Calculated properties

As2Se3 (arsenic(III) selenide) in C2/m, Al atom occupying an As lattice site, 4i lattice site, nearest-neighbour shell of 6 Se atoms, mean separation 2.68 Å by DD-RSH-CAM (remark: this charge state isn't settled) -> nearest-neighbour Al–Se distance, charge state 0 2.50 Å, off-center displacement of Al (charge state 0) 0.10 Å, nearest-neighbour Al–Se distance, charge state -2 2.50 Å, off-center displacement of Al (charge state -2) 0.20 Å
cristobalite-like GeSe2 in I-42d, Al on Ge's site by HSE06 -> nearest-neighbour Al–Se distance, charge state +1 2.29 Å, off-center displacement of Al (charge state +1) 0.75 Å, nearest-neighbour Al–Se distance, charge state -1 2.38 Å, off-center displacement of Al (charge state -1) 0.01 Å
2H-molybdenum(IV) selenide, Al atom occupying a Mo lattice site by DD-RSH-CAM -> nearest-neighbour Al–Se distance, charge state 0 2.53 Å, off-center displacement of Al (charge state 0) 0.04 Å, nearest-neighbour Al–Se distance, charge state -1 2.52 Å, off-center displacement of Al (charge state -1) 0.04 Å, nearest-neighbour Al–Se distance, charge state -2 2.49 Å, off-center displacement of Al (charge state -2) 0.05 Å
2H-tungsten(IV) selenide, Al atom occupying a W lattice site by HSE06 -> nearest-neighbour Al–Se distance, charge state 0 2.52 Å, off-center displacement of Al (charge state 0) 0.05 Å, nearest-neighbour Al–Se distance, charge state -2 2.49 Å, off-center displacement of Al (charge state -2) 0.05 Å